Simulation summary

formula & case & functional & remark & formation energy [eV per atom] \\
\hline
ReMoW2Se8 & 2D sheet & r2SCAN & doubtful: it includes the strain energy of another functional's geometry & -0.5 \\